DFT results

Calculations on a vertical HfSeS/GaS heterostructure of monolayers with HSE06 with r2SCAN's spin-orbit shift yield a calculated energy gap of GaS of 3.30 eV and a calculated energy gap of HfSeS of 1.41 eV.

With HSE06 with r2SCAN's spin-orbit shift, we obtain for a vertical HfSe₂/MoSSe heterostructure of monolayers a calculated energy gap of MoSSe of 1.94 eV and a calculated energy gap of HfSe₂ of 1.13 eV.